Computed values

The (001) surface plane of ordered Hf₀.₅Zr₀.₅O₂ (No. 113) (12.9 Å film) was studied in PBE, where its CBM depth below vacuum equals 2.08 eV.